Calculated properties

FrNa2AsS4 in I-42m; r²SCAN+D3(BJ); effective mass of electrons: 0.85 m_0
V2Fe4Ni3Pt3 in I4/mmm; SevenNet-0 (machine-learned potential); E_form: -0.21 eV atom⁻¹